2H-SiC, initially wurtzite / RPBE / total-energy difference E − E_Imm2: -351.3 meV per atom